formula & space group & system & functional & net magnetization [μ_B/atom] \\
\hline
Sc3Ag3VTe8 & R-3m & at 1.5 GPa & PBEsol & 0.11 \\